HSE06 hybrid DFT predicts that Cd$_{5}$RuZn in Immm has a mean density of states in a window of roughly ±0.4 eV centred on E$_{F}$ of 0.341 states/eV per atom. DFT (PBEsol) predicts that Fe incorporated on the Ru sublattice (site 1 of 2) in Ba$_{4}$O$_{10}$Ru$_{3}$ in Cmce (1 in 6) has a mean density of states in a window of roughly ±0.4 eV centred on E$_{F}$ of 0.524 states/eV per atom, a spin polarization P close to the Fermi level of -6.98 % and a maximum spin magnetic moment on a single atom of 1.148 Bohr magnetons.